Simulation summary

MnRhZn2 in I4/mmm was studied in r²SCAN, where its interband part of Im ε(ω) at a photon energy of 0.5 eV equals 16, its interband part of Im ε(ω) at a photon energy of 0.75 eV equals 18, its interband part of Im ε(ω) at a photon energy of 1 eV equals 9.8, its interband part of Im ε(ω) at a photon energy of 1.25 eV equals 8.8, its interband part of Im ε(ω) at a photon energy of 1.5 eV equals 12 and its interband part of Im ε(ω) at a photon energy of 2 eV equals 19. Within r²SCAN, Sc3Se2S in Immm is found to have an average net Bader charge per Sc atom of 1.59 e, an average net Bader charge per Se atom of -1.50 e and an average net Bader charge per S atom of -1.77 e.